DFT results

Task: estimate the RPBE result for germanium [Fd-3m] (under [211] uniaxial tensile stress).
Answer: true tensile stress at 1% strain 1.05 GPa, true tensile stress at 2.5% strain 2.55 GPa, true tensile stress at 5% strain 4.82 GPa, true tensile stress at 7.5% strain 6.69 GPa, true tensile stress at 10% strain 8.27 GPa and true tensile stress at 12.5% strain 9.55 GPa